| Crystal | Space group | Case | experiment | Functional | Result |
|---|---|---|---|---|---|
| K<sub>2</sub>ZnZrSeS<sub>3</sub> | P1 | - | - | hybrid DFT (HSE06) | calculated least direct gap 3.87 eV; calculated band gap with spin-orbit coupling 3.74 eV |
| NaCa<sub>3</sub>AlAs<sub>2</sub>Se<sub>2</sub> | C2/c | neutral Se vacancy | - | r2SCAN+rVV10 | change of the net moment by a vacancy 0.00 μB |
| Pd<sub>5</sub>Se<sub>4</sub> (1 0 -2) | P2<sub>1</sub>/c | slab: large | - | BEEF-vdW, on RPBE's structures | adsorption energy of C by BEEF-vdW 3.48 eV; adsorption energy of CH3 by BEEF-vdW 0.57 eV; adsorption energy of C less that of CH3 by BEEF-vdW 2.91 eV |
| KCu<sub>2</sub>PaSe<sub>4</sub> (1 0 -1) | C2/m | - | - | DFT (r2SCAN) | surface energy 0.25 J/m² |
| MgNi<sub>2</sub>Ge (1 1 0) | Pnma | no spin | - | DFT (r2SCAN) | surface energy 1.38 J/m² |
| GaAlSbAs | I2<sub>1</sub>2<sub>1</sub>2<sub>1</sub> | - | - | r2SCAN+rVV10 | net magnetic moment 0.00 μB per atom |
| Mo<sub>2</sub>S<sub>3</sub> | P2<sub>1</sub>/m | - | formation enthalpy = -410.2 kJ/mol (298 K) | DFT (r2SCAN) | formation energy -0.82 eV per atom |
| MgAl2O4 | P4122 | - | - | DFT (r2SCAN) | energy above competing phases 20 meV/atom |
| Cs<sub>10</sub>Si<sub>4</sub>Te<sub>3</sub> | P1 | - | - | DFT (r2SCAN) | volume 48.1 Å³ per atom |
| delta-Ni<sub>3</sub>Sb (0 0 1) | - | slab: large | - | DFT (r2SCAN) | adsorption energy of F by r2SCAN 0.02 eV |
| Ti<sub>2</sub>BN | P-3m1 | - | - | DFT (r2SCAN) | volume 10.3 Å³ per atom |
| Cu2SiTe2Se | Cc | - | - | r2SCAN+rVV10 | formation energy -0.14 eV per atom |
| CsSc<sub>2</sub>Te<sub>2</sub> | I4/mmm | - | - | DFT (r2SCAN) | shear modulus 14 GPa; Young's modulus 35 GPa |
| CsBa<sub>4</sub>Ge<sub>5</sub> | Cmcm | - | - | r2SCAN+rVV10 | surface energy of the lowest termination of the easiest face 0.16 J/m²; work function of the lowest termination of the easiest face 1.31 eV |
| Ta<sub>3</sub>Ag | C2/m | - | - | DFT-PBEsol | shear modulus 41 GPa; Young's modulus 115 GPa |
| Co2CrGe | Fm-3m | - | - | DFT (r2SCAN) | energy above competing phases -3 meV/atom; states at Fermi level 0.49 per eV per atom |